Simulation summary

Calculations on interstitial O at the Σ7 (321)[-111] symmetric tilt grain boundary in CsCl-type NiAl (1.09 at/nm² of solute) with PBEsol (remark: not checked against measurements) yield an E$_{seg}$ (best site, relative to the matching site in bulk NiAl, negative if bound) of -1.33 eV.